Task: estimate the ωB97X-D3(BJ) result for gaseous VF5⁺ (doublet, cation of: vanadium pentafluoride).
Answer: shortest V–F bond length (central atom to ligand) 1.646 Å, longest centre–ligand distance r$_{max}$(V–F) 2.819 Å, narrowest F–V–F angle 71 ° and maximum F-V-F angle 179 °